First-principles data

intermetallic Ca3Pd4Sn2 (C2/m, no. 12), (010) slab, 4.5 Å film; HSE; calculated band gap: 0.0 eV
ScV2 (I4/mmm), (101) surface, 9.0 Å film; GGA-PBEsol; density of states within about 0.2 eV of the Fermi level: 1.177 states/eV per atom
L21 NbRu2Al, chromium at the aluminum position, 1 in 8; LDA; density of states within about 0.4 eV of the Fermi level: 0.283 states/eV per atom; spin polarisation near the Fermi level: 34.01 %; net spin moment of the cell: 2.288 μB; largest spin moment on one atom: 2.142 μB
intermetallic LaCe2In2 (Imm2, no. 44); r²SCAN (remark: doubtful: it includes the strain energy of another functional's geometry); energy of formation: -0.4 eV per atom
intermetallic YHf2Ni9 (C2/m, no. 12); r²SCAN+rVV10; density of states within about 0.4 eV of the Fermi level: 0.934 states/eV per atom
Ta4PtNi (P4/mcc), (101) surface, 7.8 Å film; r²SCAN+rVV10; calculated band gap: 0.0 eV
lanthanum rhodium phosphide (LaRhP) (P6_3/mmc, no. 194), (11-20) slab, 8.2 Å film; HSE; density of states within about 0.2 eV of the Fermi level: 0.394 states/eV per atom
RaGa2SiSe6 (P1, no. 1), neutral copper interstitial, 30-atom cell, from the pure elements; SCAN+rVV10 (remark: doubtful: it includes the strain energy of another functional's geometry); defect formation energy: 2.1 eV
intermetallic Y3Au4Ga2 (C2/m, no. 12), (010) slab, 4.5 Å film; HSE (remark: doubtful: it includes the strain energy of another functional's geometry); surface energy: 1.2 J/m²
barium palladium antimonide (BaPdSb2) (P2_1/m, no. 11); r²SCAN; lattice constant a: 4.947 Å; lattice constant b: 4.940 Å; lattice constant c: 9.644 Å
intermetallic Nb2Mo (I4/mmm, no. 139), (100) slab, 8.0 Å film; LDA; work function: 4.0 eV
intermetallic Au2Ag7Ga2 (C2/m, no. 12), (010) slab, 8.0 Å film; r²SCAN; work function: 4.3 eV
Sr3GeO5 (I4/mcm, no. 140); r²SCAN; lattice constant a: 6.882 Å; lattice constant c: 11.23 Å
BaCu3O4 (Cmmm); r²SCAN; density of states within about 0.4 eV of the Fermi level: 0.051 states/eV per atom; spin polarisation near the Fermi level: 49.01 %; largest spin moment on one atom: 0.567 μB
Sc5TeSe5 (P-1, no. 2), chlorine at the selenium position (site 3 of 3), 1 in 15; HSE12s; density of states within about 0.4 eV of the Fermi level: 0.379 states/eV per atom
bismuth gallium oxide (Bi3GaO6) (P2_1/c, no. 14), (001) slab, 8.1 Å film; HISS+SOC; calculated smallest direct gap: 3.644 eV
LaRu2SiAs (I4mm, no. 107), neutral silicon-site vacancy, 25-atom cell, from the pure elements; r²SCAN+SOC (remark: doubtful: it includes the strain energy of another functional's geometry); defect formation energy: 4.4 eV
Cd2Zn3S4Se (Imm2, no. 44), (100) slab, 3.9 Å film; HISS (remark: doubtful: it includes the strain energy of another functional's geometry); surface energy: 0.4 J/m²
CdHg5S2Se4 (P1, no. 1); GGA-PBEsol; energy of formation: -0.3 eV per atom
In3Al2Sb5 (R3m), (11-20) surface, 9.0 Å film; WC; ionization potential: 4.6 eV
gadolinium disulfide (P2_1/c, no. 14), (001) slab, 3.9 Å film; HISS; calculated band gap: 3.9 eV
scandium monotelluride (P6_3/mmc, no. 194), selenium at the tellurium position (site 2 of 2), 1 in 16; r²SCAN; substitution energy: -0.7 eV
intermetallic Y2Cu8Al3Ga (P-4m2, no. 115); r²SCAN; density of states within about 0.4 eV of the Fermi level: 0.337 states/eV per atom; energy of mixing from YCu4Al2 and YCu4Ga2 in the I4/mmm structure: -4.319 meV/atom
MoMnIrSi (F-43m), (110) surface, 6.3 Å film; vdW-DF (remark: doubtful); density of states within about 0.2 eV of the Fermi level: 0.815 states/eV per atom; spin polarisation near the Fermi level: 15.48 %; largest spin moment on one atom: 3.409 μB